Computed values

Within DFT (r2SCAN), the aluminum-copper pair (Al_Hf–Cuᵢ) in monoclinic HfO₂ (charge state -2) is found to have a Bader charge of one O atom 1.5 Å from the defect center of -1.39 e, a Bader charge of one O atom 1.8 Å from the defect center of -1.31 e, a Bader charge of one O atom 2.2 Å from the defect center of -1.39 e, a Bader charge of one O atom 2.3 Å from the defect center of -1.45 e, an average Bader charge of 2 O atoms 3.0 Å from the defect center of -1.44 e and a Bader charge of one Hf atom 3.0 Å from the defect center of 2.46 e.